First-principles data

When Cs3KV4N8 in P-4m2 is calculated with MACE-MPA-0 (machine-learned potential), the volume per atom is 18.3 A^3/atom.

We ran DFT-r2SCAN on La3Pt4Zn2Cd2 in Imm2, orthorhombic and found that its formation energy per atom is -0.91 eV/atom.

When Cu2HfSe3 in P21/m is calculated with MACE-MPA-0+D3(BJ) (machine-learned potential), the bulk elastic modulus is 36 GPa.

We ran DFT-PBEsol on the (100) surface of In2Al3Sb5 in I-4m2 (8.9 Å film) and found that its surface energy per unit area is 0.54 J/m2.

We ran HSE12 on the (100) surface of Na4LiI5 in Immm (4.4 Å film) and found that its CBM depth below vacuum is 1.96 eV.

When a thin (010)-oriented layer of NiAgSe3 (≈12-Å-thick layer with the outermost Se substituted by S, indices in the ordered crystal's lattice basis) is calculated with DFT-PBEsol, the D(E) averaged from about 0.2 eV below to about 0.2 eV above EF is 0.651 states/eV per atom, the spin polarization near the Fermi level is 0.28 % and the maximum site-projected spin moment is 0.182 Bohr magnetons.

When the (110) surface of TiRhAs in F-43m (6.2 Å film) is calculated with N12-SX, the calculated energy band gap is 0.34 eV.

When In3AlAs2Sb2 in P3m1 is calculated with DFT-r2SCAN, the a-axis length is 4.391 Å and the c-axis lattice parameter is 14.52 Å.

When Te substituting for Se (site 2 of 2) in RbSe in P31m (1 in 18) is calculated with ωB97X, the calculated largest energy gap near the Fermi level is 6.235 eV and the calculated HOMO-LUMO gap is 6.235 eV.

We ran r2SCAN+rVV10 on the (100) surface plane of TiV6Mn2 in C2/m, monoclinic (17.6 Å thick) and found that its surface energy per unit area is 3.64 J/m2.

We ran DFT-HSE06 on LiSbO2 in P4/nmm, tetragonal and found that its electron effective mass m* is 0.27 m_0.

When hexagonal holmium sesquioxide is calculated with PBEsol+SOC (remark: not the ground state), the magnetic moment per atom is 1.55 Bohr magnetons per atom.